DFT results

Formula, Symmetry, Theory, Average volume per atom [Å³ per atom]
Pb2Cd2S3Te, P4mm, r2SCAN meta-GGA, 26.6
Ca3Al3Sn2SbO14, P321, MACE-MPA-0 (machine-learned potential), 13.3